Simulation summary

With r²SCAN, we obtain for a germanium-on-aluminum substitution in hexagonal In2AlN3 [P63mc] (sublattice concentration 1/8) a theoretical largest energy gap near the Fermi level of 0.558 eV and a theoretical HOMO-LUMO gap of 0.000 eV. Calculations on orthorhombic Ta5NbMo6(001) [Immm] (20.3-Å-thick slab) with r²SCAN yield an electron work function of 4.7 eV. Calculations on a titanium-on-niobium substitution in cubic TaNbW2 [F-43m] (sublattice concentration 1/8) with r²SCAN yield a substitution energy E_sub of 0.1 eV. With r²SCAN, we obtain for a lithium-on-calcium substitution in monoclinic CaV2O5 [P21/m] (sublattice concentration 1/4) a lattice constant a of 4.885 Å, a b-axis length of 3.576 Å, a c of 11.29 Å, an average of the 8 shortest interatomic distances from the doping site of 2.506 Å and a volume change per atom of -1.022 %.